{"compound": "RbCuS2", "space_group": "Cmcm, #63", "method": "r2SCAN+D3(BJ)", "remark": "doubtful", "hole mass (harmonic mean over directions) [m_e]": 1.482}
{"compound": "h-scandium nitride", "space_group": "P63/mmc, #194", "method": "r2SCAN", "hole mass (harmonic mean over directions) [m_e]": 0.349}
{"compound": "Na6BiP", "space_group": "P-6m2, #187", "system": "1 + 1 superlattice", "method": "r2SCAN+D3(BJ)", "hole mass (harmonic mean over directions) [m_e]": 0.202}
{"compound": "AgNbO3 (silver niobate)", "space_group": "R-3c, #167", "method": "r2SCAN", "hole mass (harmonic mean over directions) [m_e]": 1.715}
{"compound": "Mg2PI", "space_group": "R3m, #160", "method": "WC", "remark": "doubtful", "hole mass (harmonic mean over directions) [m_e]": 0.419}
{"compound": "LaTeF", "space_group": "P63mc, #186", "method": "rSCAN", "hole mass (harmonic mean over directions) [m_e]": 0.903}
{"compound": "Ca2SrMgSi2", "space_group": "Pmc21, #26", "system": "1 + 1 superlattice", "method": "LDA", "remark": "doubtful: the gap is so narrow that the bands may be inverted", "hole mass (harmonic mean over directions) [m_e]": 0.298}
{"compound": "BaSrTiSnO6", "space_group": "P4mm, #99", "system": "1 + 1 superlattice", "method": "PBEsol", "remark": "doubtful", "hole mass (harmonic mean over directions) [m_e]": 1.131}
{"compound": "CuAu-ordered Ga0.5In0.5P", "space_group": "P-4m2, #115", "method": "MS2", "hole mass (harmonic mean over directions) [m_e]": 0.203}
{"compound": "MgSnSe2", "space_group": "Pm, #6", "method": "PBEsol", "hole mass (harmonic mean over directions) [m_e]": 0.550}
{"compound": "InAlAsP", "space_group": "Pmm2", "method": "LDA", "hole mass (harmonic mean over directions) [m_e]": 0.137}
{"compound": "HfSnO4", "space_group": "P21/c, #14", "method": "PW91", "hole mass (harmonic mean over directions) [m_e]": 1.764}
{"compound": "Ga2AlAs2Sb", "space_group": "Imm2, #44", "method": "PBE", "remark": "doubtful: the gap is so narrow that the bands may be inverted", "hole mass (harmonic mean over directions) [m_e]": 0.055}
{"compound": "SiGeN2O", "space_group": "Cm, #8", "system": "2 + 2 superlattice", "method": "RPBE", "hole mass (harmonic mean over directions) [m_e]": 2.832}
{"compound": "Sr2Ca2As2O", "space_group": "I4/mmm", "system": "1 + 1 superlattice", "method": "r2SCAN", "hole mass (harmonic mean over directions) [m_e]": 0.479}
{"compound": "Rb2NaAuO", "space_group": "P4/mmm, #123", "method": "PBEsol", "remark": "doubtful", "hole mass (harmonic mean over directions) [m_e]": 1.304}